First-principles data

Q: What does PBEsol give for substitutional selenium on the nitrogen site (Se(N)) (site 1 of 5) in Ga8N5P3 in P3m1, no. 156 (1 in every 15 substituted)?
A: The ΔE_sub is 0.61 eV.

Task: estimate the MACE-MPA-0 (machine-learned potential) result for Cu substituting for Ni (4-fold site) in Y2IrNi3Ga4 in C222 (1 in 9).
Answer: ΔE_sub 0.49 eV

Task: estimate the PBEsol result for substitutional lutetium on the yttrium site (Lu(Y)) in Au2RhY in P4/mmm, no. 123 (1 in every 8 substituted).
Answer: ΔE_sub -0.11 eV

Q: What does r2SCAN+rVV10 give for substitutional lead on the molybdenum site (Pb(Mo)) in Mo2C in P-31m, no. 162 (1 in every 18 substituted)?
A: The ΔE_sub is 4.10 eV.

Task: estimate the PBEsol result for substitutional iron on the beryllium site (Fe(Be)) (next to 10 Be, 1 Ni and 3 Zn) in ZnNiBe6 in R-3m, no. 166 (1 in every 24 substituted).
Answer: ΔE_sub 0.12 eV

Task: estimate the r2SCAN+SOC result for substitutional hafnium on the tungsten site (Hf(W)) in WTa2N3 in P3, no. 143 (1 in every 6 substituted).
Answer: ΔE_sub -4.67 eV

Q: What does LAK give for Ga substituting for C in NaHCN2 in Pbcm (1 in 8) (remark: doubtful: it includes the strain energy of another functional's geometry)?
A: The ΔE_sub is 3.85 eV.

Task: estimate the PBEsol result for substitutional molybdenum on the titanium site (Mo(Ti)) (site 1 of 7) in WTi7C6N2 in Pm, no. 6 (1 in every 14 substituted).
Answer: ΔE_sub 1.74 eV

Task: estimate the PET-OMat-S (machine-learned potential) result for Au substituting for Pd in Ta3Pd in Pm-3n (1 in 8).
Answer: ΔE_sub 0.34 eV

Task: estimate the r2SCAN+rVV10 result for substitutional gallium on the zinc site (Ga(Zn)) (next to 1 Ni, 7 Rh and 6 Zn) in Zn3NiRh2 in P-3m1, no. 164 (1 in every 18 substituted).
Answer: ΔE_sub -1.00 eV

Task: estimate the SOGGA11 result for substitutional antimony on the phosphorus site (Sb(P)) (next to 4 In) in AlIn7P2As6 in Pmm2, no. 25 (1 in every 4 substituted).
Answer: ΔE_sub 0.77 eV

Task: estimate the SevenNet-0 (machine-learned potential) result for substitutional fluorine on the oxygen site (F(O)) in Zr3HfO in R-3m, no. 166 (1 in every 7 substituted).
Answer: ΔE_sub 1.79 eV